crystal	symmetry	measured	functional	K_0 [GPa]
MnP-type ZrTe	Pnma	-	SevenNet-0 (machine-learned potential)	99
Sr2PtAuAl12	I4/mmm	-	DFT-HSE06	78
AuCu4	I4/mmm	-	PET-OMat-S (machine-learned potential)	140
Be₂Ge₂PAs₃	C2	-	GAM	66
MnCo₃Ru₂ intermetallic	Amm2	-	SevenNet-l3i5 (machine-learned potential)	177
Nb2RhAl3	P63/mmc	-	DFT-PBEsol	175
YAuAgAl	F-43m	-	PET-OMAD-S (machine-learned potential)	96
chalcopyrite AgInS₂	-	bulk modulus 54.1 GPa (chalcopyrite)	BEEF-vdW	47